Q: What does r2SCAN+U give for GdTiO₃ (space group Cmcm)?
A: The bulk modulus is 197 GPa.

Task: estimate the r2SCAN+rVV10 result for AgGa₄P₃Se₂ (space group C2).
Answer: density 4.88 g/cm³, energy above competing phases 46 meV/atom and cohesive energy 3.60 eV/atom

Q: What does r2SCAN+rVV10 give for Cd3SeS2 (space group Cc)?
A: The density is 5.09 g/cm³, the energy above competing phases is 4 meV/atom and the cohesive energy is 2.90 eV/atom.

Task: estimate the r2SCAN result for Ba₂Sm₂MnFe₂ScO₁₁ (space group P2₁).
Answer: shear modulus 63 GPa and Young's modulus 164 GPa